Simulation summary

formula & space group & system & method & remark & IP [eV] \\
\hline
Mg2Cd3Se2Te3 & Imm2 & (010) surface, 8.9 Å film & DFT (PBEsol) & - & 5.60 \\
cubic CaZrF6 & Fm-3m & (001) surface, 12.8 Å film & HISS & - & 11.92 \\
SnGeTe₂ & - & ultrathin sheet & r2SCAN meta-GGA & doubtful & 4.26 \\
cubic CsLiSeO₄ (110) surface & F4̄3m & 14.4 Å thick layer & r2SCAN meta-GGA & - & 6.87 \\
InSnSe3 & P-31m & sheet, 1 layer & PBEsol+D3(BJ) & - & 5.59 \\
tetragonal Cs₂CuAuI₆ (100) surface & I4/mmm & 8.1 Å thick layer & DFT (PBEsol) & - & 5.92 \\
orthorhombic NaCaClBr₂ (100) surface & Cmcm & 8.2 Å thick layer & HSEsol & - & 7.00 \\
monoclinic RbSbO₂ (001) surface & C2/c & 9.3 Å thick layer & DFT (PBEsol) & - & 4.41 \\
orthorhombic BaAg₂HfSe₄ (010) surface & I222 & 11.4 Å thick layer & TASK & - & 5.75 \\
monoclinic La₂CoPtO₆ (010) surface & P2₁/c & 11.6 Å thick layer & HSE06 hybrid DFT & - & 5.82 \\
AgGaTe2 & R3m & (11-20) surface, 11.1 Å film & r2SCAN meta-GGA & - & 4.99 \\
In₃SeF₇ & - & Cl_F (site 1 of 3) in a sheet, on 1 of 21 sublattice sites & r²SCAN+rVV10 & doubtful & 7.87 \\